compound & space group & method & bulk modulus B [GPa] \\
\hline
monoclinic Ca₂MnO₆Ta & P2₁/m & DFT (r2SCAN) & 160 \\